Cd₂ZnS₃ (Cmc2₁, orthorhombic) / DFT-r2SCAN (remark: doubtful: it includes the strain energy of another functional's geometry) / enthalpy of mixing ΔH_mix from the P63mc end members ZnS and CdS 3.445 meV atom⁻¹